Simulation summary

[MACE-MPA-0 (machine-learned potential)] FeAl2Cd4 (C2/m, No. 12): transverse speed of sound in a polycrystal = 1.784 km/s, elastic Debye temperature = 222.9 K